{"formula": "two-step thermal ALD of Rh on Rh(111), with a [RhCl(CO)₂]2 dose followed by a (CH₃)₃CNH₂ dose", "case": "doses: 10 Pa for 2 s then 100 Pa for 10 s, with 5 s purges", "xc": "a mean-field microkinetic model on rev-vdW-DF2 (worse than guessing on published processes)", "remark": "this model missed its lab check; the model has no sink for the precursor's carbon, so any that stays limits growth; by-products leave only because the model's crowding weakens their binding; unlimited, CVD-like growth from an endless supply of gas, with solid C favoured", "net Rh growth per cycle (400 °C) [atoms/nm²]": 130}